DFT results

Compound & Symmetry & Method & Remark & Result \\
\hline
Ir3Zn & Cmmm & HSE12 & - & calculated Eg 0.00 eV \\
In2Al3P3Sb2 & R3m & PET-OMAD-S (machine-learned potential) & without LO-TO splitting & highest optical phonon frequency at Γ 428 cm-1 \\